## SnPbSi (space group Cm)
DFT-PBEsol results
DOS within ~0.2 eV of E_F: 0.127 states/eV per atom

## hexagonal Na3Sb, +2.4% (11-20) biaxial strain, out-of-plane dimension fixed
HSE06@PBE results
calculated band gap E_g: 0.87 eV
experiment: unstrained Na3Sb (α, P63/mmc): band gap = 1.1 eV

## CaZn3O4 (space group Pmm2)
MACE-MPA-0+D3(BJ) (machine-learned potential) results
atomic volume: 13.3 A^3/atom

## B2 IrAl
rev-vdW-DF2 results
remark: without LO-TO splitting
highest-frequency Γ mode without LO–TO splitting: 283 1/cm